{"compound": "gaseous CF3OCF=CF2", "system": "name: perfluoro(methyl vinyl ether)", "method": "G0W0@ωB97X-D3(BJ)//ωB97X-D3(BJ)", "remark": "not checked against measurements", "binding energy of occupied level 10 (counted from the highest, with levels of like energy grouped) [eV]": 20.1, "binding energy of occupied level 11 (counted from the highest, with levels of like energy grouped) [eV]": 20.9, "binding energy of occupied level 12 (counted from the highest, with levels of like energy grouped) [eV]": 21.6, "binding energy of occupied level 13 (counted from the highest, with levels of like energy grouped) [eV]": 22.8, "binding energy of occupied level 14 (counted from the highest, with levels of like energy grouped) [eV]": 24.6, "binding energy of occupied level 15 (counted from the highest, with levels of like energy grouped) [eV]": 26.7}
{"compound": "gaseous SiH3(NMe2)", "system": "name: (dimethylamino)silane", "method": "G0W0@ωB97X-D3(BJ)//ωB97X-D3(BJ)", "remark": "not checked against measurements", "binding energy of occupied level 10 (counted from the highest, with levels of like energy grouped) [eV]": 20.9, "binding energy of occupied level 11 (counted from the highest, with levels of like energy grouped) [eV]": 23.2, "binding energy of occupied level 12 (counted from the highest, with levels of like energy grouped) [eV]": 27.9}